DFT results

We ran DFT (r2SCAN) on cubic NbCdBa2O6 (Fm-3m) and found that its bulk modulus is 113 GPa.
We ran DFT (r2SCAN) on MgZn4O5 (I-4) and found that its hole mass in the lightest direction is 1.87 mₑ, its hole mass in the heaviest direction is 1.98 mₑ, its distance from the holes' edge to the other spin's is 0.00 eV and its holes' distance to the next band at their edge is 0.00 eV.
When trigonal Nb2CaCN2 (P-3m1) is calculated with linear response in r2SCAN, the electron-phonon coupling λ is 0.86.
We ran DFT (r2SCAN) on hexagonal Tl2Ca (P6_3/mmc) and found that its shear modulus is 19 GPa and its Young's modulus is 48 GPa.
When monoclinic TiZr2HfO8 (P2_1) is calculated with r2SCAN+rVV10, the bulk modulus is 172 GPa.
When trigonal V2Be2MgO8 (P-3) (temperature: 300) is calculated with Boltzmann equation in the hybrid HSE06, the mean lattice thermal conductivity at 300 K by the Boltzmann equation in HSE06 is 12.00 W/(m K), the lattice thermal conductivity in HSE06 at 300 K in the worst direction is 9.00 W/(m K), the ratio of the best direction's lattice thermal conductivity to the worst's at 300 K by the Boltzmann equation in HSE06 is 1.50, the mean width of the phonons, as a share of their frequency, at 300 K by the Boltzmann equation in HSE06 is 1.32 % and the share of the lattice thermal conductivity that is tunnelling between modes at 300 K by the Boltzmann equation in HSE06 is 2.96 %.
When tetragonal Pd3Ni2 (I4/mmm) is calculated with DFT (r2SCAN), the density is 10.86 g/cm³, the energy above competing phases is 27 meV/atom, the cohesive energy is 4.31 eV/atom and the states at Fermi level is 1.05 per eV per atom.
We ran DFT (PBEsol) on tetragonal CdAuPd2 (P4/mmm) and found that its resistivity at 300 K of a square wire 8 nm wide is 16.8 μΩ cm.